At the HSE06 ΔSCF on r²SCAN+rVV10 geometries level, a surface Hf atom (bonded to 6 O, and to F of the adsorbate; 0.9 Å below the adsorbate-free surface's top heavy atom; one of 3 alike) beside reacted F2 (split into 2 × F (on Hf)) on clean m-HfO$_2$(-111) (θ = 0.76 nm⁻²) (remark: its lab check passed, but had no case like this; other products may be lower; less sure for a transition metal in a compound) shows a core-level Hf 4f7/2 binding-energy shift (relative to the substrate's own line) of 0.00 eV.